Simulation summary

Q: What does PBEsol give for Cs3RbTl2Cl10 (Pmm2)?
A: The effective mass of electrons is 0.59 m₀.

Q: What does r2SCAN-L give for MoWSe2Te2 (Cm, monoclinic)?
A: The effective mass of electrons is 0.61 m₀.

Task: estimate the optB88-vdW result for Hf2SiGeO8 (I-4m2, tetragonal).
Answer: effective mass of electrons 0.59 m₀

Task: estimate the r2SCAN+rVV10 result for a sheet of NiO2 (P63mc) (3 layers).
Answer: effective mass of electrons 0.82 m₀

Task: estimate the PBEsol result for ZnCaSbH (R-3m, rhombohedral).
Answer: effective mass of electrons 0.53 m₀

Q: What does HSEsol give for CdCaC4N4S4 (C2, monoclinic) (remark: doubtful)?
A: The effective mass of electrons is 1.64 m₀.

Task: estimate the r²SCAN result for TaBa2RbO5 (Immm, orthorhombic) (remark: doubtful).
Answer: effective mass of electrons 1.31 m₀

Q: What does r2SCAN+D3(BJ)-ATM give for a two-dimensional (2D) nanosheet of Ga4In2Te3S3 (Cm, monoclinic) (1-layer)?
A: The effective mass of electrons is 0.29 m₀.

Task: estimate the r²SCAN result for a two-dimensional (2D) nanosheet of SnGeS3 (P2_1/c, monoclinic) (2 monolayers).
Answer: effective mass of electrons 0.71 m₀

Task: estimate the r²SCAN result for TiCuNaF6 (P312, trigonal).
Answer: effective mass of electrons 5.49 m₀

Task: estimate the r²SCAN result for Zn2Pt2PdO8 (C2, monoclinic).
Answer: effective mass of electrons 1.26 m₀

Q: What does PBEsol give for BeGaSiN3 (Cc)?
A: The effective mass of electrons is 0.36 m₀.

Task: estimate the rev-vdW-DF2 result for a two-dimensional (2D) nanosheet of GaInSSe (Cm, monoclinic) (3 monolayers).
Answer: effective mass of electrons 0.39 m₀

Q: What does r²SCAN give for ZnSn3O4 (Amm2, orthorhombic)?
A: The effective mass of electrons is 0.52 m₀.

Task: estimate the r2SCAN+D3(BJ) result for CaMgP2TeSe5 (P1) (remark: doubtful).
Answer: effective mass of electrons 0.67 m₀

Task: estimate the r²SCAN result for La2SrS2F4 (I4/mmm, tetragonal).
Answer: effective mass of electrons 0.58 m₀

Q: What does r²SCAN give for VCu3Se3S (R3m, rhombohedral)?
A: The effective mass of electrons is 1.66 m₀.

Q: What does TASK give for Al3As2Sb (Pmn21)?
A: The effective mass of electrons is 0.32 m₀.

Q: What does LDA give for Al2GaAs2Sb (Imm2, orthorhombic)?
A: The effective mass of electrons is 0.07 m₀.

Task: estimate the PBEsol result for BiAsTe3 (P2_1/m, monoclinic).
Answer: effective mass of electrons 0.16 m₀

Q: What does PBEsol give for TlScGeCl6 (P312, trigonal) (remark: doubtful)?
A: The effective mass of electrons is 3.21 m₀.

Q: What does r2SCAN+rVV10 give for a two-dimensional (2D) nanosheet of PbMgBr4 (P2/m, monoclinic) (2 monolayers)?
A: The effective mass of electrons is 0.38 m₀.

Q: What does HSE06 give for MgCs2Br4 (I4/mmm, tetragonal)?
A: The effective mass of electrons is 0.37 m₀.

Q: What does HSEsol give for Hg2ZnS3 (Cmc21)?
A: The effective mass of electrons is 0.10 m₀.